GaAlB2P4 (Amm2) was studied in vdW-DF2, where its hole mass (harmonic mean over directions) equals 0.277 m_e.
Within MS1, cubic B4As3P (P-43m) is found to have a hole mass (harmonic mean over directions) of 0.271 m_e and an energy of mixing from BP and BAs in the F-43m structure of 11.82 meV/atom.
Within DFT (r2SCAN), hexagonal Hf2N2Se (P63/mmc) is found to have a hole mass (harmonic mean over directions) of 0.421 m_e.
Within DFT (LDA), tetragonal MgIn2GeN4 (I-42m) is found to have a hole mass (harmonic mean over directions) of 0.309 m_e.